Calculated properties

When a sheet of Zr2NbSe6 (space group C2/m) (1 layer) is calculated with r2SCAN+SOC (remark: doubtful: it includes the strain energy of another functional's geometry), the formation energy from the elements is -1.32 eV/atom.
When Fe5PtPd2Ni2 (space group P4mm) is calculated with r2SCAN+rVV10, the formation energy from the elements is -0.13 eV/atom.